Simulation summary

Compound; Symmetry; System; Method; Remark; E_f [eV per atom]; experiment
Cu₂GeIn₂Se₈Si; C2, No. 5; -; PET-OMAD-S (machine-learned potential); -; -0.38; -
LiAlS₂ (lithium aluminum disulfide); I4̄2d, No. 122; -; revTPSS; doubtful: it includes the strain energy of another functional's geometry; -1.32; -
Pt₃Sc₂Sn; P3̄m1, No. 164; -; r2SCAN+SOC; doubtful: it includes the strain energy of another functional's geometry; -1.04; -
TiCo6Sn6; P6/mmm; -; BEEF-vdW; doubtful: it includes the strain energy of another functional's geometry; -0.01; -
AgPt; Pmmn, No. 59; -; DFT-PBEsol; -; -0.01; -
TiRhSi; Pnma; -; PET-OMat-S (machine-learned potential); -; -0.99; -
Co₅IrPtRhRu₂; Cm, No. 8; -; DFT-PBEsol; -; 0.10; -
Au₃Ba₂; R3̄m, No. 166; -; DFT-PBEsol; -; -0.65; -
BiCa₂LaO₆; R3̄, No. 148; -; SOGGA; doubtful: it includes the strain energy of another functional's geometry; -2.41; -
Fe₄MnNi₅; P4/m, No. 83; -; MACE-MPA-0 (machine-learned potential); -; -0.05; -
F₆PdRb₂; Fm3̄m, No. 225; -; BEEF-vdW; doubtful: it includes the strain energy of another functional's geometry; -2.21; -
Ba₃Bi₂Li₂NaSb; Amm2, No. 38; -; MACE-MPA-0 (machine-learned potential); -; -0.80; -
NiScSn; Pnma, No. 62; -; DFT-r2SCAN; -; -0.66; -
Ni₂RhTe₆; P3̄1m, No. 162; -; DFT-PBEsol; -; -0.32; -
S₄SnTe₂Ti₂; Cm, No. 8; -; rVV10; -; -0.83; -
AsCo₂Fe₂P₃Pd₄; Fmm2, No. 42; -; MACE-MPA-0 (machine-learned potential); -; -0.51; -
Y3Sn2Ge2; Cmcm; -; DFT-r2SCAN; -; -0.83; -
AgPt₈; P3̄1m, No. 162; -; MS1; doubtful: it includes the strain energy of another functional's geometry; 0.04; -
In5Ga3Se5S3; P3m1; -; PET-OMat-S+D3(BJ) (machine-learned potential); -; -0.53; -
InLaMg₂Si; I4mm, No. 107; -; DFT-HSE06; doubtful: it includes the strain energy of another functional's geometry; -0.44; -
Ag5Pd3; C2/m; -; PET-MAD-S 1.6 (machine-learned potential); -; -0.04; -
β-dichromium nitride; -; -; DFT-HSE06; doubtful: it includes the strain energy of another functional's geometry; 0.42; formation enthalpy -26.3 kcal/mol (298 K)
Co4AgAl5; P4/mmm; -; r2SCAN+rVV10; -; -0.43; -
As₂C₂Nb₅Ti; Amm2, No. 38; -; mBEEF; doubtful: it includes the strain energy of another functional's geometry; -0.73; -
RbKC2O2; Cmcm; -; SCAN; doubtful: it includes the strain energy of another functional's geometry; -0.97; -
HfSe₂TaTe₂; C2/m, No. 12; isolated sheet, number of layers: 1; SevenNet-0 (machine-learned potential); doubtful: it includes the strain energy of another functional's geometry; -0.81; -
GeP₂ (germanium diphosphide); Pa3̄, No. 205; -; WC; doubtful: it includes the strain energy of another functional's geometry; 0.02; -
GeHfO₈SiZr; I4̄m2, No. 119; -; DFT-r2SCAN; -; -3.17; -
CrF₆MgRb; P312, No. 149; -; r2SCAN+rVV10; doubtful: it includes the strain energy of another functional's geometry; -3.38; -
AlBAs2; R3m; -; PET-MAD-S 1.6 (machine-learned potential); -; -0.14; -
CHfN₃Zr₃; P4mm, No. 99; -; r2SCAN+SOC; doubtful: it includes the strain energy of another functional's geometry; -1.74; -
K2Li2RhO4; C2/m; -; SCAN; doubtful: it includes the strain energy of another functional's geometry; -1.61; -